Calculated properties

Calculations on a neutral Ga interstitial in LaFe2Ga9 [P6/mmm] (24-atom cell) with DFT (r2SCAN) (remark: doubtful: the result may have an error that comes from the set-up or the analysis) yield a largest shift of a host atom of 2.228 Å. Calculations on the Sc$_{\mathrm{In}}^{×}$ defect in ScIn [P4/mmm] (32-site supercell) with DFT (r2SCAN) yield a density of states within about 0.4 eV of the Fermi level of 0.868 states/eV per atom. Calculations on the Hf$_{2}$Sb(001) surface [I4/mmm] (film thickness 14.2 Å) with HSEsol yield a calculated band gap of 0.0 eV. Calculations on the V$_{\mathrm{Se}}^{×}$ defect (site 2 of 4) in Pb$_{6}$SSe$_{4}$Te [P1] (pure-element reservoirs, 36-atom supercell) with DFT-LDA (remark: doubtful: it includes the strain energy of another functional's geometry) yield a defect formation energy of 2.4 eV. With DFT-LDA, we obtain for Ga4PAs2Sb [P-4m2] a calculated band gap of 0.2 eV. With DFT (r2SCAN), we obtain for the Bi$_{\mathrm{Nb}}$ defect in NbRh [P4/mmm] (1/16 substitution) a lattice constant a of 2.861 Å, a lattice constant c of 3.860 Å, a mean distance from the doped site to its 12 nearest neighbours of 2.877 Å and a change in volume per atom of 1.062 %. Calculations on the (010) surface of TaRu3Co2Al4 [Amm2] (4.2 Å film) with DFT (r2SCAN) yield a net moment of 0.4 μB/atom. Calculations on TiHf$_{8}$ [P6/mmm] with r²SCAN+rVV10 yield a volume of 21 Å³/atom. Calculations on a (001)-cut slab of Ta$_{3}$Mo (≈11-Å-thick layer, film plane {332} in the underlying cubic frame, outermost Ta exchanged for Hf) with DFT (PBEsol) yield a calculated band gap of 0.0 eV. With HSE06+D3(BJ), we obtain for a two-dimensional crystal of NdBr$_{3}$ [Cmcm] (2-layer stack) a net moment of 0.8 μB/atom. With hybrid DFT (HSE06), we obtain for the Zn$_{\mathrm{i}}^{×}$ defect in MgHgZnS$_{3}$ [P3m1] (pure-element reservoirs, 48-atom supercell) (remark: doubtful: it includes the strain energy of another functional's geometry) a defect formation energy of 1.6 eV. With DFT (r2SCAN), we obtain for the Sc$_{3}$AuO$_{6}$(100) surface [P$\bar{1}$] (film thickness 6.4 Å) a calculated smallest direct gap of 2.579 eV. Calculations on Pb$_{6}$S$_{5}$Te [C2/m] with DFT (PBEsol) yield a shear modulus (Hill average) of 29.49 GPa, a Young's modulus (Hill average) of 75.17 GPa, a Poisson's ratio (Hill average) of 0.275, a longitudinal speed of sound in a polycrystal of 3.475 km/s and a transverse speed of sound in a polycrystal of 1.937 km/s. Calculations on the Nb$_{\mathrm{Sn}}$ defect in rock-salt SnSe (25% Nb doping) with DFT (r2SCAN) yield a net spin moment of the cell of 2.969 μB and a largest spin moment on one atom of 2.358 μB. Calculations on the Li$_{\mathrm{i}}^{×}$ defect in Ta$_{2}$Sn$_{3}$Se$_{10}$ [P$\bar{3}$m1] (45-site supercell) with r²SCAN+D3(BJ) yield a largest shift of a host atom of 0.147 Å. With DFT (r2SCAN), we obtain for TiIrSi [P31m] a lattice constant a of 6.275 Å and a lattice constant c of 3.807 Å.